[r²SCAN] θ-Al2Cu (I4/mcm): lattice constant a = 5.987 Å, lattice constant c = 4.813 Å; vs observed: a = 6.063, c = 4.872 Å (CuAl2 type (tI12))